crystal	space group	system	functional	remark	result
ordered Ta₀.₃₇₅Nb₀.₆₂₅Co	Cm	-	DFT-HSE06	doubtful: it includes the strain energy of another functional's geometry	formation energy 0.09 eV atom⁻¹
GaPt₄Zn₃(100)	I4/mmm	d_slab = 8.0 Å	DFT-PBEsol	-	specific surface energy 1.77 J m-2
AlGe₂LaTi	I-4m2	neutral antisite titanium on the aluminum sublattice, relative to the pure elements, supercell of 25 atoms	MACE-MPA-0 (machine-learned potential)	-	defect formation enthalpy ΔHf -0.25 eV
C₄SiTiW₂	P3m1	-	optPBE-vdW	-	D(E) averaged from about 0.2 eV below to about 0.2 eV above EF 0.484 states/eV per atom
Hg₄PbSe₅(100)	Imm2	d_slab = 6.6 Å	DFT-HSE06	-	valence band maximum below the vacuum level 5.49 eV
Ba₂Sb₄Sn₂Sr(010)	C2/m	d_slab = 8.0 Å	DFT (LDA)	doubtful: it includes the strain energy of another functional's geometry	specific surface energy 0.57 J m-2
La₆Pd₁₃Zn₄	Im-3m	-	DFT-r2SCAN	-	D(E) averaged from about 0.4 eV below to about 0.4 eV above EF 0.383 states/eV per atom
Y2Sc3In2N7	R3m	Lu substituting for Sc (site 3 of 3), 1 in 9	optB88-vdW	doubtful: it includes the strain energy of another functional's geometry	substitution energy E_sub 0.16 eV